{"formula": "gaseous MnCp(CO)(PH3)⁺", "case": "sextet, cation of: carbonyl(cyclopentadienyl)(phosphine)manganese", "xc": "PBE0-D3(BJ)//ωB97X-D3(BJ)", "remark": "a ground state's spin is unsure", "electronic energy of the quartet relative to the sextet [eV]": -0.01}